compound  space group  case  functional  remark  result
ordered Sr$_{3}$Sn$_{0.5}$Ge$_{0.5}$O  Imm2  -  MACE-MPA-0 (machine-learned potential)  -  E$_{form}$ -1.52 eV atom⁻¹
Ta$_{2}$NbSi$_{2}$  P4/mbm  -  r2SCAN  -  average volume per atom 15.7 Å^3/atom
ordered In$_{0.25}$Al$_{0.25}$Ga$_{0.5}$As$_{0.5}$Sb$_{0.5}$  Cm  -  r²SCANh  doubtful: it includes the strain energy of another functional's geometry  mixing energy relative to InAl$_{3}$As$_{2}$Sb$_{2}$ and InGa$_{3}$As$_{2}$Sb$_{2}$ in the Cm structure -8.880 meV per atom
ScAgGa  -  (100) slab, thickness ≈ 9 Å, indexed as {11-20} in the underlying hexagonal cell, Mg substituted for the outermost Ag  PBEsol  -  calculated band gap E$_{g}$ 0.00 eV
AlSiCN  P3m1  Bi substituting for Si, 1 in 18  MACE-MPA-0+D3(BJ) (machine-learned potential)  -  energy of substitution 5.92 eV
Rb$_{3}$VCO$_{8}$  Cm  neutral O vacancy ($\mathrm{Vac_{O}}$) (site 5 of 6), 26-atom host supercell, chemical potentials taken from the elemental phases  PBEsol  -  defect formation energy 0.20 eV
Rh5Cu2  Immm  -  PBEsol  -  E$_{form}$ 0.06 eV atom⁻¹
Mg3La3PdIn2  P-62m  (10-10) surface, 6.6 Å film  r2SCAN  -  WF 2.69 eV
Au$_{3}$SbBi$_{2}$ (100)  Cmcm  20.4 Å thin film  r2SCAN  -  surface energy 0.55 J/m^2
InCuHfSe3  Cmcm  Zn substituting for In, 1 in 6  r2SCAN  -  cell length a 3.818 Å; length of lattice vector b 14.37 Å; unit-cell edge length c 10.11 Å; doped-site bond distance d$_{avg}$, averaged over the 12 nearest neighbours 3.489 Å; volume change per atom -0.858 %
Zr$_{3}$CN  R3m  neutral N vacancy ($\mathrm{V_{N}}$), 35-atom host supercell, chemical potentials taken from the elemental phases  r2SCAN  -  defect formation energy 3.87 eV
Cd$_{3}$Zn$_{3}$S$_{4}$Se$_{2}$ (100)  C2  6.0 Å thin film  PBEsol  -  surface energy 0.43 J/m^2
ordered In$_{0.5}$Al$_{0.5}$P$_{0.5}$Sb$_{0.5}$  P3m1  -  PET-OMAD-S (machine-learned potential)  -  C$_{44}$ 22.32 GPa; Poisson's ratio (Voigt–Reuss–Hill average) 0.315; empirically estimated Vickers hardness 3.603 GPa; longitudinal wave velocity of the polycrystalline aggregate 4.414 km s⁻¹; speed of sound (shear waves, polycrystal) 2.295 km s⁻¹; θ$_{D}$ from the mean sound velocity 254.9 K
TlCoF6  R-3  -  PBEsol+DMFT  -  largest long-lived d-shell local moment in the paramagnetic state 3.807 μ_B; maximum equal-time d-shell moment 3.830 μ_B
CaLa$_{3}$Ti$_{4}$O$_{12}$  Pm  neutral O vacancy ($\mathrm{V_{O}}$) (site 1 of 8), 40-atom host supercell, chemical potentials taken from the elemental phases  MACE-MPA-0 (machine-learned potential)  -  defect formation energy 6.29 eV
Ta$_{4}$MoCr  P4/mmm  neutral antisite Ta on the Mo sublattice ($\mathrm{Ta_{Mo}}$), 24-atom supercell  r2SCAN  -  mean density of states in a window of roughly ±0.4 eV centred on E$_{F}$ 1.039 states/eV per atom